DFT results

crystal	case	method	remark	result
HCOOH(ads) → CHOH(ads) + O(ads) on Mo(110) at an O precoverage of 10.7 nm⁻²	lateral cell area: 1.12 nm²	optB88-vdW//rev-vdW-DF2	the same calculation in rev-vdW-DF2 missed its lab check on clean surfaces' barriers; the layer has a lower arrangement that the search missed; the barrier may be far too high, as the path may not begin at the reactant's lowest pose; counts from the reactant's rearranged layer; the top may be too high, as its layer is in a higher form than the reactant's	reverse activation barrier from the separately adsorbed products 2.06 eV; energy of the transition state less that on the clean surface, both relative to the gas 1.34 eV
the reaction RhCl2* → RhCl* + Cl* on Rh(111) precovered with 15.9 Si per nm²	1.01 nm² cell	rev-vdW-DF2	this method missed its lab check on clean surfaces' barriers	reverse activation barrier from the separately adsorbed products 0.31 eV; energy of the transition state less that on the clean surface, both relative to the gas -0.64 eV
the reaction O2* → 2 O* on Si-terminated tetragonal MoSi2(112) precovered with 7.3 O per nm²	1.24 nm² cell	rev-vdW-DF2	this method missed its lab check on clean surfaces' barriers; the surface itself rearranges; the layer rearranges into a lower form than its reference; the layer has a lower arrangement that the search missed; counts from the reactant's rearranged layer; the top may be too high, as its layer is in a higher form than the reactant's; may include a further rebuilding of the surface	reverse activation barrier from the separately adsorbed products 6.23 eV
RuF* dissociation to Ru* and F* on Ru(0001) at a preadsorbed B coverage of 23.6 nm⁻²	lateral cell area: 1.02 nm²	optB88-vdW//rev-vdW-DF2	the same calculation in rev-vdW-DF2 missed its lab check on clean surfaces' barriers; the surface itself rearranges; the layer rearranges into a lower form than its reference; the layer has a lower arrangement that the search missed; the search may have missed a lower arrangement of the layer; only an estimate, as no saddle converged; the top lies below the separated reactants or products	reverse activation barrier from the separately adsorbed products 0.59 eV
O–O bond breaking (O₂* → 2 O*) on Ir(111) at an acac precoverage of 3.1 per nm²	1.61 nm² cell, acac: acetylacetonate	RPBE//rev-vdW-DF2	the layer rearranges into a lower form than its reference; the layer has a lower arrangement that the search missed; the barrier may be far too high, as the path may not begin at the reactant's lowest pose; counts from the reactant's rearranged layer; the top may be too high, as its layer is in a higher form than the reactant's; the search may have missed a lower arrangement of the layer	reverse activation barrier from the separately adsorbed products 2.18 eV
the reaction CHCHCHCC* → CHCHCH* + C2* on Si-terminated CoSi2(111) precovered with 16.1 Si per nm²	1.12 nm² cell	r2SCAN+rVV10//rev-vdW-DF2	the same calculation in rev-vdW-DF2 missed its lab check on clean surfaces' barriers; the surface itself rearranges; the products may have a lower form, or attract	reverse activation barrier from the separately adsorbed products 0.33 eV
reaction Al(CH3)2Cl* → Al(CH3)2* + Cl* on Al-terminated θ-CuAl2(001) precovered with 6.8 CH3 per nm²	lateral cell area: 1.46 nm²	RPBE//rev-vdW-DF2	the surface itself rearranges; the layer rearranges into a higher form than its reference, and a lower one may exist; the saddle is mainly another motion than the bond's breaking	reverse activation barrier from the separately adsorbed products 0.54 eV; energy of the transition state relative to the gas-phase reactant 2.25 eV
SiHCl₃* → SiCl₃* + H* on O-precovered Co/Si-terminated CoSi(100) (7.7 O/nm²)	lateral cell area: 1.17 nm²	r2SCAN+rVV10//rev-vdW-DF2	the same calculation in rev-vdW-DF2 missed its lab check on clean surfaces' barriers; the surface itself rearranges; the energy of spin polarization is rev-vdW-DF2's; the layer rearranges into a lower form than its reference; an adsorbed state may be short-lived; the layer has a lower arrangement that the search missed; counts from the reactant's rearranged layer; the barrier may be too low, as DFT didn't follow the whole path; the slab's lower magnetic state isn't used	reverse activation barrier from the separately adsorbed products 1.86 eV
reaction SiH2I2* → SiH2I* + I* on Si-terminated PtSi(011) (axes b < a < c) precovered with 6.3 Cl per nm²	lateral cell area: 1.58 nm²	RPBE//rev-vdW-DF2	the surface itself rearranges; the barrier may be too high, as the path starts above the reactants' lowest state; the layer rearranges into a higher form than its reference, and a lower one may exist	reverse activation barrier from the separately adsorbed products 1.05 eV
reaction Al(CH3)2* → Al(CH3)* + CH3* on Al/Ni-terminated NiAl(110) precovered with 6.4 CH per nm²	lateral cell area: 0.94 nm²	rev-vdW-DF2	this method missed its lab check on clean surfaces' barriers; the layer rearranges into a lower form than its reference; the layer has a lower arrangement that the search missed	reverse activation barrier from the separately adsorbed products 0.22 eV
reaction SiH4* + Cl* → SiH3* + HCl* on Si-terminated C54-TiSi2(111) precovered with 10.3 Cl per nm²	lateral cell area: 1.36 nm²	RPBE//rev-vdW-DF2	the surface itself rearranges; the layer rearranges into a lower form than its reference; an adsorbed state may be short-lived; the layer has a lower arrangement that the search missed; the layer rearranges into a higher form than its reference, and a lower one may exist; may include a further rebuilding of the surface; a lower path may have been missed; only an estimate, as no saddle converged	reverse activation barrier from the separately adsorbed products 1.73 eV